DFT results

ωB97M-V//ωB97X-D3(BJ) run on gaseous SiCl(NMe2)2, name: chlorobis(dimethylamido)silicon finished: Si 3p character of the excess-electron orbital in the relaxed anion = 34 %, N 2p character of the excess-electron orbital in the relaxed anion = 25 %, Si 3s character of the excess-electron orbital in the relaxed anion = 22 %, Cl 3p character of the excess-electron orbital in the relaxed anion = 7 %, H 1s character of the excess-electron orbital in the relaxed anion = 5 %, rms radius of the added electron's orbital at the anion equilibrium geometry = 2.0 Å
ωB97M-V/SMD//B3LYP-D4 run on Si-H cleavage by OH⁻(aq) in SiH2F-H, 3 further explicit waters, etchant at 1 mol/L, associative path (remark: this method missed its lab check; no saddle was found, so a constrained structure stands in for it) finished: relative electronic energy of TS1 (Si–O formation and H transfer, separated reactants set to zero) = -16.8 kJ/mol
rev-vdW-DF2 run on Pt-site Rh in free-standing 1T-PtSe2 single layer finished: equilibrium charge state at midgap = -1 e
HSE06 on r²SCAN+rVV10 geometries run on rock salt GaN with Ca on 12.5% of the cation sites and Zr on 12.5% of the cation sites, stress-free, one quasi-random Ga36Ca6Zr6N48 cell (remark: this method missed its lab check) finished: computed bandgap energy (counting any defect levels) = 2.91 eV
HSE06 (relaxed in HSE06) run on F on O's site in amorphous In-Ga-Zn oxide (In:Ga:Zn = 2:3:1), at an O site originally bonded to Ga at 1.83 Å, In at 2.01 Å, In at 2.33 Å (remark: a learned potential made the glass; not checked against measurements; one site in one model) finished: O-vacancy filling reaction energy vs. ½F2 (q_empty = 0, q_filled = +1, EF at CBM, favorable below zero) = -3.20 eV, O-vacancy filling reaction energy vs. ½F2 (q_empty = +2, q_filled = +1, EF at CBM, favorable below zero) = -5.13 eV
scalar-relativistic r²SCAN run on an isolated pair of neutral Sn and Cs atoms, lowest electronic state found finished: HOMO level at 2.4 Å separation = -2.70 eV, HOMO level at 2.6 Å separation = -2.80 eV, HOMO level at 2.8 Å separation = -3.00 eV, HOMO level at 3 Å separation = -3.13 eV
ωB97M-V/SMD//B3LYP-D4 with 12 explicit outer waters run on aqueous complexation reaction [Pb(H2O)6]2+ + NH2OH = [Pb(NH2OH)(H2O)5]2+ + H2O, ligand, in any protonation state: hydroxylamine (remark: this method missed its lab check; the method's mean absolute error on like measurements is 1.8 log units) finished: binding constant expressed as log10 K at 25 °C = 3.2, standard Gibbs free energy of reaction at 25 °C = -18.5 kJ/mol
r²SCAN+rVV10 run on freestanding (100)-oriented monoclinic Hf0.5Zr0.5O2 (P21/c) thin film with a thickness of 6 cation layers, Hf and Zr in alternate planes, with 1 × (3 O replaced by 2 N) on each face per 27 Å² cell (remark: not checked against measurements) finished: average bond length d_avg of surface N coordinated to 4 metal atoms = 2.11 Å, average Bader charge of 4-fold coordinated surface N = -1.66 e, average bond length d_avg of surface O coordinated to 2 metal atoms = 2.02 Å, average Bader charge of 2-fold coordinated surface O = -1.29 e, average bond length d_avg of surface O coordinated to 4 metal atoms = 2.22 Å, average Bader charge of 4-fold coordinated surface O = -1.39 e
transition-state theory on HSE06-D3(BJ)//r²SCAN+rVV10 with a CCSD(T) cluster correction run on Ge(100)-(2×1), with one H on each dimer atom, etch step (*Ge)2(*GeH)GeH + HF(g) → (*Ge)2(*GeH)GeF + H2(g) (HF replacing H), 1.28 nm² cell (remark: r2SCAN+rVV10 missed its lab check on barriers) finished: log₁₀ of the barrier-crossing rate (s⁻¹ per free site) from the gas phase at 25 °C and 1 Torr = -23.2, log₁₀ of the barrier-crossing rate (s⁻¹ per free site) from the gas phase at 250 °C and 1 Torr = -11.6, log₁₀ of the barrier-crossing rate (s⁻¹ per free site) from the gas phase at 600 °C and 1 Torr = -5.3, decadic logarithm of the barrier-crossing rate constant in s⁻¹ from the adsorbed state at 25 °C = -16.4
r²SCAN+rVV10//rev-vdW-DF2 run on an adlayer of atomic Si on W(110), 1.14 nm² cell (remark: lies above a mixture of thinner and denser layers in rev-vdW-DF2) finished: ΔEf per adsorbate at 7.9 nm^-2 vs. SiH4(g) and H2(g), mean = -1.22 eV
PBEsol run on ZrO2 (polar orthorhombic Pca2₁) doped with Ga on 6.25% of the cation sublattice and charge-balanced by vacancies on 1.56% of O sites, (001) film at +1% biaxial strain, one quasi-random Zr30Ga2O63 cell, single domain, axis 1 the long one and 3 along the polarization as counted from fluorite (remark: not checked against measurements) finished: piezoelectric coefficient e33 = -1.54 C/m², piezoelectric coefficient e31 = -1.77 C/m², piezoelectric coefficient e32 = -1.87 C/m², piezoelectric coefficient e15 = -0.34 C/m², piezoelectric coefficient e24 = 0.94 C/m²
scalar-relativistic CCSD(T) run on W + Bi system (two neutral atoms in free space), lowest electronic state found, head-on collision, by centre-of-mass energy (remark: not checked against measurements; lacks spin-orbit coupling, which matters here) finished: turning-point distance for a collision energy of 1 eV = 2.069 Å, turning-point distance for a collision energy of 3 eV = 1.986 Å, turning-point distance for a collision energy of 10 eV = 1.818 Å, turning-point distance for a collision energy of 100 eV = 1.304 Å